* TiSn3O8 [Immm], (001) surface: r²SCAN ionization potential 7.81 eV